Relaxed structures from a DFT study of these cases:
- an O vacancy with added H near the interface of monoclinic HfO2(001) on amorphous SiO2
- an O vacancy near the interface of monoclinic HfO2(001) on amorphous SiO2

They can include metastable forms and reference structures, such as a clean host or a free molecule. Learned potentials proposed many of the starting structures, and made any amorphous part.

A periodic cell (HHf50O177Si39, charge -1), relaxed in r2SCAN:
267
Lattice="11.4649 0 0 0.1224 11.5557 0 0 0 26.6217" pbc="T T T"
O 10.731 1.663 0.062
O 0.602 4.059 0.083
O 2.851 8.605 0.058
O 7.928 8.831 0.088
O 1.151 6.706 0.17
O 6.063 4.112 0.313
O 0.564 9.293 0.491
O 7.447 0.318 0.606
O 9.66 5.262 0.596
Hf 5.671 11.469 0.681
O 5.456 7.03 0.772
Hf 9.983 9.016 0.926
Hf 3.542 6.787 0.951
Hf 7.685 4.508 1.211
Hf 9.183 0.841 1.339
Hf 0.999 2.286 1.298
Hf 4.626 3.19 1.471
Hf 2.407 10.105 1.512
Hf 0.137 5.582 1.598
O 1.203 0.297 1.738
O 8.342 2.719 1.745
Hf 6.829 8.017 1.676
O 3.605 4.946 1.815
O 5.882 9.772 1.875
O 10.627 7.368 1.979
O 10.15 10.722 2.334
O 5.496 1.472 2.372
O 7.767 6.219 2.439
O 3.319 8.387 2.549
O 0.95 3.847 2.62
O 10.852 1.785 2.735
O 8.63 8.718 2.7
O 3.874 10.997 2.708
O 6.395 4.089 2.848
O 1.686 6.346 2.806
O 8.194 0.608 3.25
O 10.354 5.159 3.275
O 1.265 9.764 3.264
O 3.817 3.045 3.507
O 5.931 7.644 3.513
Hf 0.22 0.036 3.606
Hf 7.162 2.324 3.664
Hf 2.64 4.69 3.736
Hf 9.505 7.005 3.687
Hf 4.848 9.4 3.714
Hf 3.972 1.099 3.992
Hf 1.789 7.975 4.11
Hf 8.682 10.351 4.055
Hf 10.881 3.373 4.15
Hf 6.345 5.738 4.166
O 1.938 0.893 4.341
O 6.67 10.09 4.433
O 8.87 3.068 4.498
O 4.342 5.546 4.464
O 11.239 7.606 4.545
O 5.898 1.342 5.028
O 10.557 10.582 5.014
O 1.336 3.662 5.139
O 8.242 5.964 5.117
O 3.662 8.295 5.152
O 11.161 1.492 5.335
O 4.373 10.769 5.31
O 6.606 3.82 5.391
O 2.07 6.107 5.413
O 8.957 8.422 5.363
O 1.375 8.991 5.923
O 8.296 11.334 5.909
O 3.613 1.974 5.97
O 10.513 4.396 5.979
O 5.985 6.616 6.083
Hf 1.605 1.77 6.275
Hf 8.489 4.086 6.331
Hf 10.863 8.648 6.318
Hf 6.291 11.008 6.261
Hf 3.953 6.401 6.366
Hf 9.917 0.446 6.682
Hf 5.324 2.772 6.689
Hf 3.122 9.688 6.72
Hf 0.786 5.085 6.784
Hf 7.725 7.385 6.778
O 2.109 11.452 7.003
O 8.977 2.262 7.122
O 4.343 4.547 7.102
O 6.728 9.162 7.088
O 11.317 6.88 7.222
O 10.888 10.307 7.627
O 6.23 1.08 7.651
O 1.669 3.374 7.726
O 8.591 5.684 7.771
O 4.021 7.994 7.763
O 0.109 1.322 7.947
O 4.788 10.56 7.908
O 7.03 3.662 7.989
O 2.457 5.954 8.041
O 9.365 8.224 8.034
O 8.837 0.109 8.511
O 2.026 9.33 8.505
O 4.324 2.479 8.561
O 11.173 4.736 8.633
O 6.689 7.072 8.694
Hf 7.92 1.902 8.884
Hf 5.68 8.84 8.919
Hf 1.095 11.137 8.854
Hf 3.331 4.235 8.962
Hf 10.241 6.539 9.059
Hf 4.721 0.627 9.263
Hf 9.392 9.868 9.336
Hf 0.176 2.916 9.366
Hf 7.117 5.234 9.417
Hf 2.505 7.583 9.438
O 2.715 0.294 9.638
O 7.407 9.56 9.722
O 5.106 4.937 9.842
O 9.648 2.463 9.862
O 0.54 7.134 9.91
O 6.606 0.856 10.243
O 11.269 10.148 10.19
O 2.04 3.194 10.308
O 8.974 5.399 10.402
O 4.439 7.758 10.39
O 0.472 1.011 10.543
O 7.337 3.316 10.527
O 5.144 10.253 10.495
O 2.836 5.618 10.635
O 9.7 7.923 10.742
O 4.332 1.62 11.074
O 2.115 8.857 11.109
O 8.98 10.973 11.135
O 11.265 3.886 11.264
Hf 2.329 1.225 11.513
O 6.726 6.137 11.531
Hf 9.223 3.645 11.576
Hf 4.721 5.943 11.615
Hf 7.072 10.471 11.589
Hf 0.124 8.259 11.706
Hf 6.144 2.208 11.779
Hf 10.767 11.548 11.82
Hf 3.864 9.477 11.883
Hf 1.567 4.603 12.028
O 3.027 11.153 12.338
Hf 8.426 7.042 12.377
O 7.544 8.776 12.379
O 5.017 3.864 12.473
O 1.471 6.887 12.566
O 11.02 9.847 12.702
O 9.652 1.664 12.79
O 2.549 2.897 12.848
O 7.217 0.677 12.87
O 7.618 3.083 13.042
O 4.012 7.737 13.008
O 9.367 4.945 13.088
O 5.461 10.512 13.075
O 0.703 0.668 13.151
O 10.497 7.082 13.198
O 3.304 5.408 13.269
Si 4.01 3.112 13.533
O 4.789 1.605 13.61
Si 8.26 1.713 13.632
Si 2.724 6.897 13.585
O 0.497 4.794 13.669
Si 10.598 5.583 13.945
Si 5.034 0.051 14.228
O 1.601 9.822 14.266
O 8.078 6.927 14.367
Si 0.833 11.29 14.459
O 3.908 3.538 15.045
O 10.784 11.029 15.04
O 2.297 7.401 15.07
O 3.925 11.047 15.076
O 8.211 1.675 15.258
O 6.147 0.228 15.376
O 10.387 5.346 15.545
Si 1.604 8.794 15.534
O 8.943 9.124 15.546
O 1.516 0.404 15.723
Si 8.236 7.661 15.774
O 11.517 8.645 15.953
Si 10.341 9.781 15.988
Si 6.901 1.37 16.216
Si 2.903 11.118 16.308
O 6.003 2.719 16.426
Si 4.616 3.573 16.481
O 6.783 7.813 16.45
O 2.447 9.591 16.683
O 4.806 5.142 16.802
O 9.077 6.923 16.984
Si 10.267 5.836 17.079
O 3.528 2.957 17.494
O 0.204 6.504 17.537
O 10.221 10.349 17.479
O 3.423 0.309 17.578
O 7.23 0.76 17.676
O 4.582 7.683 17.693
Si 6.096 8.289 17.815
O 6.328 9.879 17.873
Si 4.227 6.117 17.964
O 2.651 5.927 18.166
O 9.994 4.705 18.259
Si 3.087 1.688 18.373
O 1.51 1.706 18.697
Si 7.044 11.073 18.699
Si 1.219 6.33 18.775
Si 10.066 10.577 19.054
O 6.662 7.685 19.228
O 5.013 5.635 19.291
O 10.747 0.361 19.445
O 8.472 10.678 19.37
O 1.349 7.704 19.591
O 3.996 1.753 19.692
Si 10.691 4.376 19.726
Si 0.391 1.458 19.849
O 0.634 5.183 19.754
O 5.963 11.406 19.843
O 10.742 9.349 19.867
O 11.018 2.823 19.988
Si 6.158 6.422 20.11
O 7.403 5.456 20.4
O 1.799 10.12 20.376
Si 0.724 8.898 20.456
Si 4.83 0.785 20.677
O 9.783 4.812 20.999
O 1.196 0.98 21.194
O 5.465 6.803 21.535
Si 2.208 11.198 21.533
O 3.81 11.501 21.489
O 5.829 1.682 21.557
Si 8.319 4.977 21.647
O 5.187 4.165 21.975
O 0.532 8.455 22.004
O 7.708 3.562 22.221
Si 6.196 2.976 22.433
Si 5.007 5.658 22.593
O 8.283 6.129 22.812
O 1.775 10.511 22.942
O 3.512 5.81 23.109
Si 0.719 9.322 23.367
O 10.744 9.871 23.83
O 5.964 5.717 23.898
O 5.939 2.479 23.958
Si 7.333 6.522 24.096
O 9.916 0.744 24.309
O 1.565 4.884 24.344
O 7.006 8.08 24.322
O 3.499 1.235 24.412
O 11.491 2.815 24.44
O 8.215 10.311 24.405
Si 3.124 5.164 24.558
O 1.266 8.397 24.572
Si 9.721 10.755 24.713
O 10.538 5.253 24.792
Si 4.631 2.341 24.896
O 3.863 3.752 24.881
O 0.985 0.401 25.091
Si 11.142 1.405 25.123
Si 0.316 4.265 25.096
Si 7.219 9.381 25.292
O 8.064 5.959 25.442
Si 2.492 0.753 25.604
O 3.493 6.148 25.728
O 5.923 10.218 25.725
Si 9.651 6.123 25.823
O 10.118 7.641 25.967
Si 1.345 8.193 26.173
O 9.915 10.705 26.326
O 4.992 1.808 26.393
H 2.309 2.03 26.413
O 3.326 11.246 26.588

A periodic cell (HHf50O177Si39, net moment 1 μB), relaxed in r2SCAN:
267
Lattice="11.4649 0 0 0.1224 11.5557 0 0 0 26.6217" pbc="T T T"
O 10.664 1.699 0.047
O 0.573 4.073 0.066
O 2.849 8.631 0.065
O 7.922 8.829 0.092
O 1.153 6.731 0.171
O 6.17 4.152 0.274
O 0.563 9.32 0.487
O 7.404 0.33 0.6
O 9.672 5.288 0.569
Hf 5.633 11.444 0.704
O 5.439 7.029 0.779
Hf 3.523 6.795 0.948
Hf 9.981 9.022 0.93
Hf 7.777 4.518 1.218
Hf 9.137 0.807 1.334
Hf 0.849 2.278 1.275
Hf 4.795 3.26 1.448
Hf 2.401 10.107 1.52
Hf 0.144 5.605 1.586
O 1.237 0.345 1.746
Hf 6.827 8 1.673
O 8.358 2.716 1.76
O 3.621 4.916 1.757
O 5.889 9.757 1.88
O 10.635 7.377 1.982
O 10.148 10.717 2.335
O 5.515 1.483 2.378
O 7.763 6.192 2.453
O 3.314 8.404 2.548
O 0.931 3.841 2.586
O 10.833 1.782 2.728
O 8.627 8.701 2.702
O 3.903 11.021 2.687
O 6.346 4.051 2.816
O 1.72 6.332 2.786
O 8.178 0.587 3.244
O 3.628 2.924 3.315
O 10.347 5.156 3.251
O 1.262 9.77 3.254
O 5.918 7.621 3.509
Hf 0.226 0.038 3.626
Hf 7.177 2.305 3.678
Hf 2.633 4.665 3.71
Hf 9.512 7.005 3.7
Hf 4.857 9.388 3.72
Hf 3.997 1.081 4.019
Hf 1.794 7.972 4.116
Hf 8.687 10.332 4.066
Hf 10.881 3.385 4.158
Hf 6.345 5.723 4.177
O 1.955 0.828 4.375
O 6.675 10.072 4.437
O 8.876 3.065 4.495
O 4.347 5.449 4.462
O 11.25 7.592 4.544
O 5.898 1.34 5.029
O 10.565 10.582 5.011
O 1.337 3.66 5.116
O 8.245 5.959 5.115
O 3.669 8.28 5.144
O 11.171 1.493 5.325
O 4.384 10.757 5.312
O 6.618 3.811 5.379
O 2.079 6.105 5.399
O 8.969 8.417 5.362
O 3.621 2.028 5.924
O 1.381 8.997 5.91
O 8.3 11.329 5.904
O 10.517 4.399 5.967
O 5.98 6.611 6.06
Hf 1.612 1.758 6.279
Hf 8.496 4.079 6.343
Hf 10.871 8.639 6.33
Hf 6.301 10.987 6.279
Hf 3.949 6.383 6.369
Hf 9.923 0.44 6.692
Hf 5.338 2.771 6.709
Hf 3.128 9.677 6.73
Hf 0.795 5.082 6.788
Hf 7.727 7.372 6.785
O 2.145 11.459 7.019
O 8.985 2.256 7.119
O 4.371 4.549 7.119
O 6.736 9.149 7.087
O 11.331 6.876 7.222
O 6.232 1.067 7.648
O 10.897 10.298 7.621
O 1.675 3.366 7.713
O 8.595 5.673 7.766
O 4.024 7.977 7.756
O 0.117 1.31 7.94
O 4.796 10.543 7.911
O 7.035 3.648 7.988
O 2.462 5.939 8.033
O 9.37 8.213 8.028
O 8.841 0.098 8.505
O 4.312 2.459 8.546
O 2.027 9.317 8.497
O 11.178 4.727 8.623
O 6.689 7.057 8.682
Hf 7.927 1.891 8.895
Hf 5.683 8.826 8.93
Hf 1.103 11.13 8.864
Hf 3.337 4.226 8.971
Hf 10.246 6.531 9.067
Hf 4.721 0.615 9.274
Hf 9.395 9.854 9.345
Hf 0.18 2.909 9.369
Hf 7.119 5.225 9.432
Hf 2.509 7.573 9.447
O 2.721 0.274 9.65
O 7.409 9.549 9.719
O 5.111 4.916 9.85
O 9.654 2.453 9.859
O 0.545 7.119 9.911
O 6.609 0.851 10.242
O 11.274 10.143 10.186
O 2.044 3.188 10.302
O 8.983 5.389 10.396
O 4.446 7.75 10.385
O 0.477 1.005 10.54
O 7.346 3.306 10.529
O 5.149 10.245 10.499
O 2.843 5.614 10.633
O 9.706 7.921 10.731
O 4.334 1.619 11.07
O 2.122 8.848 11.104
O 8.984 10.967 11.129
O 11.27 3.877 11.26
Hf 2.33 1.219 11.523
O 6.731 6.127 11.52
Hf 9.229 3.635 11.586
Hf 4.723 5.931 11.626
Hf 7.075 10.467 11.596
Hf 0.127 8.251 11.709
Hf 6.147 2.202 11.787
Hf 10.77 11.544 11.824
Hf 3.87 9.473 11.89
Hf 1.569 4.599 12.036
O 3.034 11.148 12.34
Hf 8.426 7.036 12.386
O 7.545 8.77 12.373
O 5.021 3.86 12.478
O 1.476 6.879 12.566
O 11.019 9.84 12.696
O 9.655 1.662 12.787
O 2.554 2.894 12.847
O 7.224 0.672 12.869
O 7.622 3.077 13.045
O 4.017 7.723 13.002
O 0.712 0.664 13.144
O 9.368 4.942 13.089
O 5.465 10.509 13.078
O 10.497 7.077 13.191
O 3.304 5.401 13.271
Si 4.014 3.107 13.54
O 4.794 1.6 13.607
Si 8.265 1.707 13.639
Si 2.727 6.891 13.589
O 0.493 4.788 13.666
Si 10.598 5.582 13.95
Si 5.038 0.046 14.236
O 1.605 9.822 14.262
O 8.072 6.926 14.365
Si 0.841 11.292 14.461
O 10.788 11.032 15.029
O 3.911 3.535 15.051
O 2.299 7.402 15.068
O 3.929 11.045 15.081
O 8.217 1.67 15.262
O 6.155 0.227 15.377
O 10.394 5.362 15.548
Si 1.604 8.796 15.534
O 8.946 9.125 15.528
O 1.522 0.407 15.722
Si 8.229 7.67 15.771
O 11.516 8.648 15.944
Si 10.34 9.785 15.979
Si 6.905 1.369 16.223
Si 2.906 11.118 16.314
O 6.009 2.72 16.424
O 6.774 7.837 16.437
Si 4.622 3.573 16.488
O 2.445 9.591 16.684
O 4.807 5.142 16.807
O 9.062 6.927 16.981
Si 10.259 5.849 17.085
O 3.537 2.954 17.501
O 10.214 10.356 17.468
O 3.424 0.308 17.585
O 0.187 6.53 17.555
O 7.225 0.759 17.684
O 4.577 7.684 17.688
Si 6.088 8.293 17.811
O 6.313 9.883 17.889
Si 4.216 6.119 17.962
O 2.638 5.932 18.151
O 9.987 4.712 18.257
Si 3.09 1.688 18.381
O 1.513 1.71 18.7
Si 7.041 11.074 18.709
Si 1.214 6.336 18.78
Si 10.065 10.578 19.045
O 6.664 7.672 19.213
O 4.989 5.641 19.299
O 10.749 0.358 19.441
O 8.473 10.674 19.37
O 1.36 7.699 19.613
O 3.998 1.751 19.702
Si 10.685 4.378 19.721
Si 0.386 1.462 19.843
O 0.629 5.183 19.753
O 10.747 9.346 19.851
O 5.972 11.412 19.865
O 11.008 2.824 19.981
Si 6.153 6.418 20.099
O 7.388 5.438 20.392
O 1.798 10.123 20.391
Si 0.722 8.902 20.455
Si 4.827 0.785 20.691
O 9.776 4.812 20.998
O 1.187 0.99 21.195
O 5.476 6.807 21.533
Si 2.199 11.211 21.537
O 3.802 11.508 21.508
O 5.815 1.678 21.591
Si 8.311 4.976 21.638
O 5.178 4.165 21.99
O 0.513 8.474 22.009
O 7.702 3.568 22.236
Si 6.191 2.981 22.446
Si 5.007 5.666 22.586
O 8.27 6.139 22.798
O 1.749 10.544 22.958
O 3.511 5.825 23.102
Si 0.708 9.338 23.366
O 5.955 5.728 23.902
O 10.737 9.874 23.866
O 5.934 2.502 23.985
Si 7.325 6.536 24.078
O 9.903 0.747 24.301
O 1.571 4.886 24.34
O 6.992 8.093 24.318
O 3.487 1.279 24.438
O 11.46 2.839 24.428
O 8.196 10.326 24.423
Si 3.124 5.199 24.553
O 1.271 8.413 24.569
Si 9.704 10.762 24.723
O 10.544 5.292 24.765
Si 4.624 2.384 24.911
O 3.868 3.798 24.93
O 0.978 0.462 25.148
Si 11.11 1.432 25.106
Si 0.306 4.289 25.074
Si 7.203 9.382 25.297
O 8.072 5.992 25.427
Si 2.499 0.783 25.631
O 3.476 6.202 25.714
O 5.904 10.212 25.747
Si 9.655 6.158 25.792
O 10.131 7.669 25.963
Si 1.345 8.219 26.165
O 9.891 10.733 26.344
O 4.951 1.863 26.434
H 2.317 2.044 26.485
O 3.342 11.274 26.605

A periodic cell (HHf50O177Si39, charge +3), relaxed in r2SCAN:
267
Lattice="11.4649 0 0 0.1224 11.5557 0 0 0 26.6217" pbc="T T T"
O 10.5 1.794 0.058
O 1.062 6.699 0.13
O 2.833 8.557 0.148
O 7.859 8.859 0.14
O 6.288 3.983 0.204
O 9.705 5.292 0.537
O 0.548 9.321 0.514
O 7.405 0.335 0.58
O 5.43 6.963 0.796
Hf 5.71 11.431 0.87
Hf 3.525 6.714 0.988
Hf 9.956 9.016 0.996
Hf 0.671 2.216 1.236
Hf 7.844 4.476 1.205
Hf 9.112 0.767 1.401
Hf 4.917 3.23 1.418
O 1.372 0.41 1.606
Hf 0.142 5.575 1.583
Hf 2.338 10.052 1.58
O 3.656 4.791 1.677
Hf 6.843 7.915 1.699
O 8.411 2.7 1.81
O 5.965 9.711 1.933
O 10.655 7.355 1.988
O 5.595 1.465 2.375
O 7.784 6.138 2.447
O 10.178 10.696 2.374
O 0.913 3.755 2.51
O 3.951 11.034 2.484
O 3.308 8.387 2.587
O 10.836 1.717 2.686
O 1.796 6.246 2.731
O 8.637 8.658 2.721
O 6.355 4.006 2.784
O 3.48 2.752 3.053
O 10.37 5.123 3.233
O 1.261 9.755 3.229
O 8.162 0.536 3.256
O 5.911 7.565 3.513
Hf 0.213 0.003 3.688
Hf 7.207 2.289 3.728
Hf 2.662 4.56 3.671
Hf 9.537 6.976 3.734
Hf 4.881 9.335 3.729
Hf 3.996 1.043 4.006
Hf 8.688 10.283 4.128
Hf 10.893 3.377 4.193
Hf 6.363 5.673 4.207
Hf 1.832 7.889 4.165
O 1.974 0.727 4.359
O 4.36 5.317 4.435
O 8.915 3.012 4.518
O 11.283 7.545 4.546
O 6.688 10.011 4.463
O 5.895 1.312 5.013
O 10.592 10.571 5.028
O 1.36 3.635 5.067
O 8.269 5.933 5.113
O 3.705 8.235 5.156
O 4.38 10.736 5.246
O 11.204 1.469 5.304
O 6.657 3.773 5.367
O 2.107 6.085 5.375
O 9.008 8.396 5.368
O 3.625 2.084 5.808
O 1.404 8.99 5.873
O 8.311 11.303 5.916
O 10.544 4.387 5.952
O 5.992 6.567 6.045
Hf 1.635 1.73 6.291
Hf 6.305 10.957 6.3
Hf 8.517 4.055 6.386
Hf 3.964 6.345 6.392
Hf 10.899 8.609 6.365
Hf 9.937 0.421 6.741
Hf 5.351 2.745 6.726
Hf 0.823 5.065 6.814
Hf 7.74 7.346 6.818
Hf 3.144 9.647 6.753
O 2.199 11.455 7.023
O 9.021 2.242 7.138
O 4.412 4.527 7.13
O 6.754 9.121 7.088
O 11.375 6.86 7.234
O 6.244 1.04 7.641
O 10.921 10.268 7.626
O 1.69 3.334 7.686
O 8.617 5.643 7.772
O 4.04 7.94 7.757
O 0.139 1.279 7.935
O 4.81 10.514 7.891
O 7.048 3.617 7.991
O 2.485 5.9 8.027
O 9.391 8.181 8.03
O 8.864 0.077 8.514
O 4.287 2.41 8.5
O 2.034 9.287 8.477
O 11.201 4.705 8.612
O 6.707 7.031 8.675
Hf 7.949 1.874 8.932
Hf 1.127 11.11 8.89
Hf 3.364 4.203 8.996
Hf 5.701 8.802 8.955
Hf 10.267 6.51 9.101
Hf 4.732 0.591 9.295
Hf 0.191 2.889 9.392
Hf 9.413 9.821 9.381
Hf 7.137 5.205 9.472
Hf 2.529 7.55 9.48
O 2.74 0.24 9.664
O 7.423 9.53 9.726
O 9.672 2.436 9.877
O 5.131 4.878 9.865
O 0.567 7.087 9.929
O 6.623 0.845 10.248
O 11.299 10.133 10.196
O 2.06 3.179 10.294
O 9.015 5.369 10.404
O 4.474 7.735 10.387
O 0.498 0.993 10.544
O 7.373 3.295 10.544
O 5.165 10.237 10.502
O 2.871 5.607 10.642
O 9.726 7.919 10.732
O 4.348 1.631 11.054
O 2.148 8.835 11.098
O 9.004 10.953 11.135
O 11.29 3.865 11.268
Hf 2.346 1.216 11.545
O 6.757 6.112 11.524
Hf 9.254 3.63 11.628
Hf 7.091 10.465 11.617
Hf 4.743 5.913 11.657
Hf 0.146 8.242 11.732
Hf 6.161 2.197 11.81
Hf 10.79 11.541 11.846
Hf 3.894 9.467 11.909
Hf 1.581 4.602 12.065
O 3.054 11.14 12.343
Hf 8.442 7.039 12.441
O 7.556 8.766 12.384
O 5.042 3.86 12.495
O 1.5 6.872 12.582
O 11.037 9.832 12.706
O 9.673 1.66 12.795
O 7.246 0.667 12.877
O 2.575 2.898 12.855
O 4.043 7.704 13.001
O 7.641 3.07 13.059
O 9.385 4.941 13.136
O 5.48 10.513 13.091
O 0.738 0.667 13.151
O 10.516 7.074 13.197
O 3.321 5.391 13.293
O 4.806 1.597 13.602
Si 4.031 3.111 13.563
Si 2.751 6.887 13.612
Si 8.286 1.701 13.658
O 0.502 4.784 13.684
Si 10.62 5.593 13.993
Si 5.056 0.051 14.256
O 1.63 9.842 14.279
O 8.118 6.974 14.413
Si 0.869 11.312 14.484
O 10.812 11.051 15.039
O 3.939 3.526 15.077
O 2.322 7.417 15.081
O 3.949 11.053 15.106
O 8.247 1.668 15.278
O 6.171 0.25 15.393
Si 1.622 8.81 15.548
O 10.466 5.43 15.605
O 8.951 9.181 15.619
O 1.549 0.428 15.745
Si 8.253 7.709 15.831
O 11.529 8.659 15.944
Si 10.375 9.817 16.012
Si 6.933 1.384 16.24
Si 2.926 11.129 16.339
O 6.053 2.747 16.446
Si 4.661 3.593 16.508
O 6.791 7.828 16.491
O 2.453 9.605 16.709
O 4.799 5.168 16.829
O 9.096 6.973 17.034
Si 10.306 5.917 17.145
O 3.598 2.965 17.542
O 10.337 10.404 17.51
O 3.438 0.31 17.624
O 7.251 0.763 17.7
O 0.21 6.627 17.656
O 4.602 7.691 17.769
Si 6.124 8.277 17.877
Si 4.228 6.124 18.012
O 6.376 9.864 17.963
O 2.648 5.964 18.242
O 10.029 4.785 18.329
Si 3.157 1.702 18.411
Si 7.106 11.079 18.731
O 1.588 1.753 18.782
Si 1.242 6.409 18.871
Si 10.138 10.65 19.072
O 5.004 5.608 19.337
O 6.694 7.635 19.28
O 8.551 10.719 19.391
O 10.82 0.426 19.513
O 4.064 1.744 19.744
O 1.44 7.778 19.722
Si 10.697 4.467 19.803
Si 0.427 1.56 19.883
O 0.618 5.309 19.881
O 10.839 9.448 19.927
O 6.053 11.417 19.914
O 11.066 2.913 20.046
Si 6.155 6.383 20.15
O 7.364 5.382 20.493
Si 0.798 8.995 20.51
O 1.906 10.197 20.573
Si 4.95 0.828 20.72
O 9.769 4.831 21.096
O 1.235 1.096 21.283
Si 2.319 11.389 21.546
O 3.785 0.03 21.608
O 5.457 6.769 21.587
O 5.929 1.686 21.653
Si 8.304 4.983 21.74
O 5.162 4.116 22.094
O 0.615 8.674 22.11
O 7.705 3.603 22.431
Si 6.206 2.971 22.57
Si 4.996 5.634 22.64
O 8.244 6.185 22.873
O 3.498 5.778 23.161
O 1.864 10.839 23.245
Si 0.678 9.41 23.5
O 5.925 5.71 23.977
O 10.768 10.032 23.979
O 5.839 2.432 24.086
Si 7.273 6.554 24.134
O 3.39 1.271 24.162
O 9.728 0.795 24.348
O 1.54 4.768 24.263
O 11.041 3.036 24.361
O 6.882 8.104 24.386
O 8.133 10.314 24.506
Si 2.24 0.259 24.596
Si 3.07 5.125 24.579
O 1.321 8.5 24.634
O 10.6 5.521 24.756
Si 9.61 10.812 24.821
Si 4.475 2.283 24.926
Si 0.222 4.368 25.025
Si 10.864 1.637 25.077
O 3.749 3.706 25.051
O 0.902 0.936 25.182
Si 7.102 9.383 25.363
O 8.049 6.049 25.494
H 3.679 10.268 25.557
O 3.375 6.134 25.757
Si 9.637 6.249 25.808
O 5.772 10.214 25.808
O 2.933 10.857 25.798
O 10.078 7.771 25.985
Si 1.321 8.196 26.227
O 9.867 10.777 26.424
O 4.642 1.698 26.474
O 0.574 4.002 26.611
